Calculated properties

clean Cu(111), inhibitor layer of diethyl sulfide (bound by Et2S → C4H9S* + ½ H2), 1.48 nm² supercell by optB88-vdW//r²SCAN+rVV10 (remark: r2SCAN+rVV10 missed its lab check on layers' densities and losses) => reaction energy per added molecule from 0 to 0.7 per nm² -0.04 eV, reaction energy per added molecule from 0.7 to 1.3 per nm² -0.17 eV, reaction energy per added molecule from 1.3 to 2 per nm² -0.10 eV